When a neutral missing Ti atom in Al2Ir2Fe2MnTi in P-4m2 (supercell size: 32 atoms) is calculated with PBEsol+DMFT, the largest lasting moment of a d shell in the paramagnet is 3.358 μB and the largest instantaneous moment of a d shell is 3.570 μB. When a neutral missing Zr atom (site 2 of 2) in Cr2Zr3N5 in C2/m (supercell size: 30 atoms) is calculated with PBEsol+DMFT, the largest lasting moment of a d shell in the paramagnet is 2.560 μB and the largest instantaneous moment of a d shell is 2.870 μB. We ran PBEsol+DMFT on a (001) slab of V2TaN in C2/m (8.4 Å slab) and found that its largest lasting moment of a d shell in the paramagnet is 1.457 μB, its largest instantaneous moment of a d shell is 2.356 μB and its mass enhancement of the quasiparticles is 2.031. When a (010) film of CdNiF4 (about 10 Å thick ({110} on the underlying tetragonal axes), with H for the outermost F) is calculated with PBEsol+DMFT, the largest lasting moment of a d shell in the paramagnet is 1.939 μB and the largest instantaneous moment of a d shell is 1.955 μB. When MgTi2O4 in Fd-3m is calculated with PBEsol+DMFT, the largest lasting moment of a d shell in the paramagnet is 0.405 μB and the largest instantaneous moment of a d shell is 1.347 μB. When Zn2Cr3HfN2 in Cm is calculated with PBEsol+DMFT, the largest lasting moment of a d shell in the paramagnet is 2.825 μB and the largest instantaneous moment of a d shell is 3.252 μB. We ran PBEsol+DMFT on the (100) surface of NiSeO3 in Pnma (11.7 Å film) (remark: not the ground state) and found that its largest lasting moment of a d shell in the paramagnet is 1.893 μB and its largest instantaneous moment of a d shell is 1.924 μB. We ran PBEsol+DMFT on a neutral S vacancy in Sc2MnS4 in Fd-3m (28-atom cell) (remark: not the ground state) and found that its largest lasting moment of a d shell in the paramagnet is 4.769 μB and its largest instantaneous moment of a d shell is 4.794 μB. We ran PBEsol+DMFT on a (001) slab of NiInO3 in Pnma (5.1 Å slab) and found that its largest lasting moment of a d shell in the paramagnet is 1.001 μB and its largest instantaneous moment of a d shell is 1.376 μB. When Al6Fe2Cr3 in Immm is calculated with PBEsol+DMFT, the largest lasting moment of a d shell in the paramagnet is 3.223 μB and the largest instantaneous moment of a d shell is 3.488 μB. When WFe3 in Pm-3m is calculated with PBEsol+DMFT, the largest lasting moment of a d shell in the paramagnet is 0.511 μB, the largest instantaneous moment of a d shell is 1.833 μB and the mass enhancement of the quasiparticles is 1.722. When LiAgMn2TiSe6 in P312 is calculated with PBEsol+DMFT, the largest lasting moment of a d shell in the paramagnet is 4.195 μB and the largest instantaneous moment of a d shell is 4.273 μB. We ran PBEsol+DMFT on Ir-site As in A15 IrNb3 (1 out of 8) and found that its largest lasting moment of a d shell in the paramagnet is 0.085 μB and its largest instantaneous moment of a d shell is 1.729 μB. We ran PBEsol+DMFT on the (001) surface of RhCo4 in I4/mmm (8.7 Å film) and found that its largest lasting moment of a d shell in the paramagnet is 1.495 μB, its largest instantaneous moment of a d shell is 1.831 μB and its mass enhancement of the quasiparticles is 4.299. We ran PBEsol+DMFT on a neutral missing Fe atom in GaNiFeNb in F-43m (supercell size: 32 atoms) and found that its largest lasting moment of a d shell in the paramagnet is 1.075 μB and its largest instantaneous moment of a d shell is 1.935 μB. We ran PBEsol+DMFT on the (010) surface of AgSnCrSe3 in Cmcm (14.4 Å film) and found that its largest lasting moment of a d shell in the paramagnet is 3.255 μB and its largest instantaneous moment of a d shell is 3.470 μB. We ran PBEsol+DMFT on Zr2RuGa3 in P63/mmc and found that its largest lasting moment of a d shell in the paramagnet is 0.071 μB and its largest instantaneous moment of a d shell is 1.502 μB. We ran PBEsol+DMFT on Ti-site Hf (next to 7 Al and 7 Ti) in Al2Ti3 in R-3m (1 out of 21) and found that its largest lasting moment of a d shell in the paramagnet is 0.349 μB and its largest instantaneous moment of a d shell is 1.685 μB. We ran PBEsol+DMFT on Sc-site Mn in GaNiCoSc in F-43m (1 out of 8) and found that its largest lasting moment of a d shell in the paramagnet is 3.283 μB and its largest instantaneous moment of a d shell is 3.498 μB. When a (0001) slab of Co9NbTa2 in R-3m (6.2 Å slab) is calculated with PBEsol+DMFT, the largest lasting moment of a d shell in the paramagnet is 0.474 μB, the largest instantaneous moment of a d shell is 1.728 μB and the mass enhancement of the quasiparticles is 1.721. When MnAgSe2 in R3m is calculated with PBEsol+DMFT (remark: not the ground state), the largest lasting moment of a d shell in the paramagnet is 3.796 μB and the largest instantaneous moment of a d shell is 3.941 μB. We ran PBEsol+DMFT on a (100) slab of NiPdCaP2 in I-4m2 (4.0 Å slab) and found that its largest lasting moment of a d shell in the paramagnet is 0.048 μB, its largest instantaneous moment of a d shell is 0.955 μB and its mass enhancement of the quasiparticles is 1.113. We ran PBEsol+DMFT on a (110) slab of AgRh2Sc3 in P4/mmm (4.5 Å slab) and found that its largest lasting moment of a d shell in the paramagnet is 0.000 μB, its largest instantaneous moment of a d shell is 1.171 μB and its mass enhancement of the quasiparticles is 1.014. When NiPt3Co2 in P4/mmm is calculated with PBEsol+DMFT, the largest lasting moment of a d shell in the paramagnet is 1.456 μB and the largest instantaneous moment of a d shell is 1.877 μB.